Calculated properties

Compound	Space group	Theory	Remark	Heat of formation [eV per atom]
Pt$_{2}$NbSc	Amm2, orthorhombic	AM05	doubtful: it includes the strain energy of another functional's geometry	-0.83
ScH$_{2}$F	P4/mmm, tetragonal	PBE	-	-1.43